Calculated properties

We ran r2SCAN+rVV10 on a shorted capacitor of polar (Pca21) HfO2 (001) between Pt(110) electrodes (8 cation planes thick, fcc Pt strained to fit the film, abrupt single-domain model, polarization counted from cubic fluorite, polarized from bottom to top, with one O moved from the film's outermost layer into the electrode at the top interface, one per 79 Å², neutral cell, planes counted from the interface that the polarization points away from) (remark: not checked against measurements; the electrode is strained by up to 6.2%; an electrode reconstructed; the defect may be spread over several sites) and found that its cation–anion polar displacement along the film normal in cation plane 2 is 0.30 Å, its cation–anion polar displacement along the film normal in cation plane 3 is 0.31 Å, its cation–anion polar displacement along the film normal in cation plane 4 is 0.31 Å, its cation–anion polar displacement along the film normal in cation plane 5 is 0.31 Å, its cation–anion polar displacement along the film normal in cation plane 6 is 0.32 Å and its cation–anion polar displacement along the film normal in cation plane 7 is 0.34 Å.
We ran r2SCAN+rVV10 on a shorted metal-ferroelectric-metal structure of Pca2_1 Hf0.5Zr0.5O2(001) with W(110) as top and bottom electrodes (8 cation planes thick, ordered alloy, bcc W strained to fit the film, abrupt single-domain model, polarization counted from cubic fluorite, with Mo in place of all the outermost cations and 1 O added for each outermost cation at its top interface, polarized toward the top interface, planes counted from the interface that the polarization points away from) (remark: not checked against measurements) and found that its cation–anion polar displacement along the film normal in cation plane 2 is 0.30 Å, its cation–anion polar displacement along the film normal in cation plane 3 is 0.31 Å, its cation–anion polar displacement along the film normal in cation plane 4 is 0.32 Å, its cation–anion polar displacement along the film normal in cation plane 5 is 0.32 Å, its cation–anion polar displacement along the film normal in cation plane 6 is 0.33 Å and its cation–anion polar displacement along the film normal in cation plane 7 is 0.34 Å.